DFT results

We ran PBEsol on cubic AgCl$_6$CsInK (F$\bar{4}$3m) and found that its n$_e$ − n$_o$ is 0.000.